Computed values

rigid-ion Morse (force field) gives thortveitite-type scandium pyrosilicate ((001) biaxial strain, ε = +1%) a strain energy of 1.635 meV per atom and an average in-plane stress (tensile positive) of 2.216 GPa.
GFN1-xTB (tight binding) gives B3 aluminum monophosphide ((001) biaxial strain, ε = +0.8%) a strain energy of 0.862 meV per atom and an average in-plane stress (tensile positive) of 0.764 GPa.
SevenNet-0+D3(BJ) (machine-learned potential) gives trigonal ordered In<sub>0.5</sub>Ga<sub>0.5</sub>S<sub>0.25</sub>Se<sub>0.75</sub> (space group P3m1) (under uniaxial strain of -1% in the [11-20] direction) a lowest q = 0 optical phonon frequency ν<sub>opt</sub> (minus sign if imaginary) of 16.54 1/cm.
DFT (PBEsol) gives SnGeTe2 (space group R3m) (-2% biaxial strain in the (0001) plane) a unit cell dimension a of 4.209 angstrom, a c of 43.94 angstrom, a D<sub>calc</sub> of 6.599 g/cc, a mean nearest-neighbour distance of 2.930 angstrom, a shortest bond length from Te to its first coordination sphere of 2.855 angstrom and a maximum first-shell Te–neighbour separation r<sub>max</sub> of 3.247 angstrom.
DFT (PBEsol) predicts that rhombohedral PbSnS<sub>2</sub> (space group R-3m) has a mean atomic volume of 25 Å³ per atom.
DFT (PBE) gives tetragonal SrSnPb<sub>2</sub> (space group P4/mmm) (at 0.5 GPa) (remark: doubtful) a N(E) within ~0.2 eV of E<sub>F</sub> of 0.417 states/eV per atom and a mean magnitude of the group velocity on the Fermi surface of 4.709 10⁵ m/s.
SevenNet-l3i5 (machine-learned potential) gives rhombohedral AgInAsI (space group R3m) a lowest q = 0 optical phonon frequency ν<sub>opt</sub> (minus sign if imaginary) of 24.15 1/cm.
DFT-LDA predicts that rhombohedral ordered Ga<sub>0.5</sub>Al<sub>0.5</sub>N (space group R-3m) (at 3 GPa) has a mean atomic volume of 9 Å³ per atom.